Computed values

compound  system  theory  remark  result
Pt(MeCp)Me3 adsorbed on Si(111), with one H on each top Si atom  coverage 0.87 per nm², intact  r²SCAN+rVV10  -  closest-contact distance between adsorbate Pt and surface H atoms not bonded to each other 3.23 Å
Pt(MeCp)Me3 adsorbed on β-Si3N4(0001) with 6.0 OH and 6.0 NH per nm²  undissociated, 0.67 molecules/nm²  r²SCAN+rVV10  the surface is metastable, as it has a lower form  closest-contact distance between adsorbate Pt and surface H atoms not bonded to each other 2.48 Å; largest adsorption-induced change in Pt-C bond length -0.020 Å
Pt(MeCp)Me3 adsorbed on Si0.5Ge0.5(100)-(2×1), with one H on each dimer atom  undissociated, 0.82 molecules/nm²  r²SCAN+rVV10  one random arrangement of the alloy  closest-contact distance between adsorbate Pt and surface H atoms not bonded to each other 3.07 Å